Calculated properties

Formula  Space group  System  Functional  Remark  Change in defect formation energy at +2% biaxial strain in the (001) plane for charge state 0 [meV]
ordered Hf₀.₅Zr₀.₅O₂  Pc, #7  defect pair of Ga at the Hf position and W at the Hf position, chemically ordered alloy, most stable configuration at every charge state  HSE06  the supercell may bias an open shell's anisotropy; it may have changed its form; not checked against measurements  -63